DFT results

Crystal & System & Theory & Remark & ¹⁷O quadrupole coupling C_Q (eQV_zz/h) [MHz] \\
\hline
glassy In$_{2}$O$_{3}$ & O atom (bonded to 4 In; 2.40 Å from the defect) at an O vacancy holding two H (charge 0; as two H on metals; the missing O was bonded to 4 In; nearest metals In at 2.0 Å, In at 2.2 Å, In at 2.3 Å, In at 2.6 Å and In at 3.7 Å) & HSE06 on r²SCAN geometries & such values missed their lab check; a learned potential made the glass & -2.72 \\